Calculated properties

LiZn (space group #65) / PBEsol / mean density of states in a window of roughly ±0.4 eV centred on EF 0.304 states/eV per atom / unscreened plasma energy averaged over polarisation directions 7.284 eV / (ρλ)_avg over directions 9.389 10⁻¹⁶ Ω m²
Pd6Ge2Si (space group P-6) / rSCAN / mean density of states in a window of roughly ±0.4 eV centred on EF 0.212 states/eV per atom
Pt2Ge (space group P31m), neutral Pt vacancy (11-fold site), 27-atom cell / PBEsol / mean density of states in a window of roughly ±0.4 eV centred on EF 0.224 states/eV per atom
CuGaTe2 (space group #160), P substituting for Te (next to 1 Cu and 3 Ga), 12.5% P / vdW-DF-cx (remark: doubtful: the average over energy may be far from the value at the Fermi level itself, and can even change the other way) / mean density of states in a window of roughly ±0.4 eV centred on EF 0.187 states/eV per atom
Ag3Sb (space group #25), Zn substituting for Ag (site 2 of 3), under -0.5% of biaxial strain in the (001) plane, 16.7% Zn / LAK / mean density of states in a window of roughly ±0.4 eV centred on EF 0.265 states/eV per atom
Zr3Ag4Ge2 (space group P31m), neutral Ag vacancy (9-fold site), 27-atom cell / PBE / mean density of states in a window of roughly ±0.4 eV centred on EF 0.491 states/eV per atom
NaLiPd6 (space group #12), Pt substituting for Pd (next to 3 Li, 1 Na and 8 Pd), under +2% of biaxial strain in the (001) plane ({101} on the underlying tetragonal axes), 16.7% Pt / optB88-vdW / mean density of states in a window of roughly ±0.4 eV centred on EF 0.954 states/eV per atom
K6CSe (space group #12) / r²SCAN / mean density of states in a window of roughly ±0.4 eV centred on EF 0.620 states/eV per atom